Calculated properties

compound	space group	method	remark	E_form [eV atom⁻¹]
CrRe3Fe2Al2	Fmmm	r2SCAN	-	0.10
ordered In0.75Ga0.25As	Pmm2	WC	-	-0.23
MgSn2	R32	PET-OMAD-S (machine-learned potential)	-	-0.07
RbCdInF6	P312	PBEsol	-	-2.49
RhAu2Zn4	I4/mmm	r2SCAN	-	-0.32
Ca6PtAg	Amm2	TM	doubtful: it includes the strain energy of another functional's geometry	-0.28
ScAlSe2O6F2	Pm	r2SCAN+D3(BJ)-ATM	doubtful: it includes the strain energy of another functional's geometry	-2.23
CaHf2Ir2	I4/mmm	HSE06	-	-0.82